Task: estimate the LAK on r2SCAN geometries result for a Ga atom (bonded to 4 O and 1 H; to 4 O without the defect; 1.76 Å from the defect) at an O vacancy holding one H (charge +1; as H on metal; the missing O was bonded to 3 Ga; nearest metals Ga at 1.8 Å, Ga at 2.0 Å, Ga at 2.1 Å, Ga at 3.1 Å and Ga at 3.6 Å) in indium gallium oxide (amorphous, 1 In per 5 Ga) (remark: such values missed their lab check; a learned potential made the glass).
Answer: ⁷¹Ga quadrupolar coupling constant C_Q -20.4 MHz